Calculated properties

compound; space group; system; theory; result
Hg1 S1 Se1 Zn1; Pmm2; under biaxial strain of -3% in the (001) plane; r2SCAN; "ΔE vs. the undeformed cell 8.843 meV/atom; mean in-plane stress σ∥ (positive = tensile) -1.939 GPa"
O3 V1 Y1; Imma; uniaxially strained by +1% along [010]; CHGNet 0.3.0 (machine-learned potential); "ΔE vs. the undeformed cell 0.257 meV/atom; uniaxial stress (+ tensile, − compressive) 0.721 GPa"
As2 Ca1 Ga1 Li1; P3m1; (0001) plane strained biaxially by -3.6%, remaining dimensions unchanged; SevenNet-l3i5+D3(BJ) (machine-learned potential); "ΔE vs. the undeformed cell 21.68 meV/atom; mean in-plane stress σ∥ (positive = tensile) -5.244 GPa"
lithium thiophosphate; I4̄2m; uniaxially strained by -2% along [110]; PBEsol; "ΔE vs. the undeformed cell 0.688 meV/atom; uniaxial stress (+ tensile, − compressive) -0.586 GPa"